Q: What does r2SCAN give for V2FePt in P4/mmm?
A: The absorption cross section per unit volume of a small sphere in water from 400 to 700 nm is 8.7 μm²/μm³ and the absorption cross section per unit volume of a small sphere in water from 700 to 1350 nm is 3.5 μm²/μm³.

Task: estimate the r²SCAN+U result for CoFe(PO4)F in Cc.
Answer: ΔE_f -2.2 eV per atom